| compound | symmetry | case | method | result | observed |
|---|---|---|---|---|---|
| triclinic lithium tantalum niobium oxide Li$_2$TaNb$_5$O$_{16}$ | P1 | - | r²SCANh | calculated band gap 4.2 eV | - |
| monoclinic magnesium vanadium nitride Mg$_2$VN$_3$ | C2/c | - | PET-MAD-S 1.6+D3(BJ) (machine-learned potential) | lowest ω$_{opt}$(Γ) (< 0 if imaginary) -130.9 cm-1 | - |
| tetragonal ordered Hf$_{1.5}$Zr$_{0.5}$Rh | P4/mmm | fixed Hf$_3$TaRh$_2$ cell | rev-vdW-DF2 | calculated band gap 0.0 eV | - |
| BaCaC4N4S4 | C2 | - | PET-OMAD-S (machine-learned potential) | average volume per atom 19 Å^3/atom | - |
| orthorhombic MoMg$_4$TeO$_{10}$ | Amm2 | - | HSEsol | electron effective mass 2.71 m₀ | - |
| PdCuAl2 | P4/mmm | - | r2SCAN meta-GGA | DOS within ~0.2 eV of E$_F$ 0.189 states/eV per atom; Fermi-surface average of v$_F$ 11.95 10⁵ m/s; polarization-averaged intraband plasma energy 7.338 eV; ħω_p,ab 7.415 eV; Drude ħω_p (c-axis component) 7.182 eV; ⟨ρλ⟩ (orientational average) 10.98 10⁻¹⁶ Ω m² | - |
| alpha-tungstic oxide | P4/nmm | - | HLE17 | calculated band gap 0.7 eV | WO3 (monoclinic, P21/c): band gap 2.8 eV |
| hexagonal strontium zinc copper arsenide Sr$_2$ZnCuAs$_2$ | P-6m2 | - | HSE06 hybrid DFT | elastic tensor component C$_{33}$ 79.19 GPa; elastic tensor component C$_{44}$ 29.26 GPa; Voigt-Reuss-Hill Poisson ratio ν$_{VRH}$ 0.229; polycrystalline longitudinal sound velocity 4.308 km/s; transverse acoustic velocity v$_T$ in polycrystalline form 2.555 km/s; θ$_D$ from elastic constants 294.1 K | - |